OH-terminated amorphous SiO2 (4.1 OH nm⁻²), full inhibitor layer of benzotriazole (bound by benzotriazole + OH* → C6H4N3* + H2O), A = 1.45 nm², θ = 2.1 molecules nm⁻²
functional: r2SCAN+rVV10
remark: this method missed its lab check on layers' densities and losses; one patch of a glass that a learned potential made; the full layer is unfavourable at 200 °C and 100 Pa; the slab has a lower form
mean ΔEr per molecule: 0.29 eV
re-adsorption reaction energy of the least strongly bound molecule: 0.36 eV

pristine W(110), full inhibitor layer of N,N-dimethylaniline (bound by PhNMe2 → C8H10N* + ½ H2), A = 1.48 nm², θ = 2.0 molecules nm⁻²
functional: optB88-vdW//r2SCAN+rVV10
remark: r2SCAN+rVV10 missed its lab check on layers' densities and losses
mean ΔEr per molecule: -2.39 eV
re-adsorption reaction energy of the least strongly bound molecule: -1.96 eV

Si(100)-2×1 fully covered by H–Si–Si–NH2 dimers with the same orientation along the row, full inhibitor layer of butanethiol (bound by BuSH + NH2* → C4H9S* + NH3), A = 1.18 nm², θ = 3.4 molecules nm⁻²
functional: ωB97M-V//r2SCAN+rVV10
remark: r2SCAN+rVV10 missed its lab check on layers' densities and losses; this layer may not form
mean ΔEr per molecule: -0.65 eV
re-adsorption reaction energy of the least strongly bound molecule: -0.61 eV

pristine Mo(110), full inhibitor layer of methanesulfonic acid (bound by MeSO3H → CH3SO3* + ½ H2), A = 1.54 nm², θ = 5.9 molecules nm⁻²
functional: RPBE//r2SCAN+rVV10
remark: r2SCAN+rVV10 missed its lab check on layers' densities and losses
mean ΔEr per molecule: -0.84 eV
re-adsorption reaction energy of the least strongly bound molecule: 0.24 eV

pristine Cu(111), full inhibitor layer of thiophene (bound by thiophene → C4H3S* + ½ H2), A = 1.48 nm², θ = 4.7 molecules nm⁻²
functional: r2SCAN+rVV10
remark: this method missed its lab check on layers' densities and losses; the full layer is unfavourable at 200 °C and 100 Pa
mean ΔEr per molecule: -0.20 eV
re-adsorption reaction energy of the least strongly bound molecule: 0.01 eV

OH-terminated amorphous Al2O3 (7.2 OH nm⁻²), full inhibitor layer of methanethiol (bound by MeSH + OH* → CH3S* + H2O), A = 1.11 nm², θ = 4.5 molecules nm⁻²
functional: rev-vdW-DF2//r2SCAN+rVV10
remark: r2SCAN+rVV10 missed its lab check on layers' densities and losses; one patch of a glass that a learned potential made; the full layer is unfavourable at 200 °C and 100 Pa; the slab has a lower form
mean ΔEr per molecule: 0.24 eV
re-adsorption reaction energy of the least strongly bound molecule: 0.19 eV

a-Si3N4 with 4.3 NH2/nm² and 4.3 NH/nm², full inhibitor layer of 2,2,6,6-tetramethyl-3,5-heptanedione (enol) (bound by Hthd + NH2* → C11H19O2* + NH3), A = 1.16 nm², θ = 1.7 molecules nm⁻²
functional: HSE06-D3(BJ)//r2SCAN+rVV10
remark: r2SCAN+rVV10 missed its lab check on layers' densities and losses; one patch of a glass that a learned potential made; the slab has a lower form; this layer may not form
mean ΔEr per molecule: -0.54 eV
re-adsorption reaction energy of the least strongly bound molecule: -0.67 eV

pristine (100) surface of TiN, full inhibitor layer of methoxytrimethylsilane (bound by SiMe3(OMe) → SiC4H11O* + ½ H2), A = 1.78 nm², θ = 2.2 molecules nm⁻²
functional: rev-vdW-DF2//r2SCAN+rVV10
remark: r2SCAN+rVV10 missed its lab check on layers' densities and losses; its electronic state is in doubt; this layer may not form
mean ΔEr per molecule: -0.69 eV
re-adsorption reaction energy of the least strongly bound molecule: -0.80 eV

amorphous HfO2 with 6.7 OH per nm², full inhibitor layer of benzotriazole (bound by benzotriazole + OH* → C6H4N3* + H2O), 1.19 nm² cell, 4.2 molecules per nm²
functional: optB88-vdW//r2SCAN+rVV10
remark: r2SCAN+rVV10 missed its lab check on layers' densities and losses; one patch of a glass that a learned potential made
mean ΔEr per molecule: -0.50 eV
re-adsorption reaction energy of the least strongly bound molecule: -0.27 eV

pristine Ru(0001), full inhibitor layer of butyl(dimethylamino)dimethylsilane (bound by SiMe2(nBu)(NMe2) → SiC8H20N* + ½ H2), A = 1.57 nm², θ = 1.9 molecules nm⁻²
functional: r2SCAN+rVV10
remark: this method missed its lab check on layers' densities and losses
mean ΔEr per molecule: -1.54 eV
re-adsorption reaction energy of the least strongly bound molecule: -1.21 eV

bare C54 TiSi2(001) surface, full inhibitor layer of acetic acid (bound by AcOH → C2H3O2* + H*), A = 1.57 nm², θ = 3.2 molecules nm⁻²
functional: optB88-vdW//r2SCAN+rVV10
remark: r2SCAN+rVV10 missed its lab check on layers' densities and losses; the slab has a lower form
mean ΔEr per molecule: -2.31 eV
re-adsorption reaction energy of the least strongly bound molecule: -2.31 eV

monoclinic ZrO2(-111), hydroxylated (4.5 bridging OH per nm²), full inhibitor layer of butanethiol (bound by BuSH + OH* → C4H9S* + H2O), A = 1.33 nm², θ = 3.0 molecules nm⁻²
functional: optB88-vdW//r2SCAN+rVV10
remark: r2SCAN+rVV10 missed its lab check on layers' densities and losses
mean ΔEr per molecule: -0.34 eV
re-adsorption reaction energy of the least strongly bound molecule: -0.17 eV